DFT results

| Compound | Space group | System | Method | Shortest distance between the two I atoms [Å] |
|---|---|---|---|---|
| Hg6S5I | P1 | far pair | PBE | 4.705 |
| Mg6Zn2Te7I | Cm | far pair | PBEsol | 6.209 |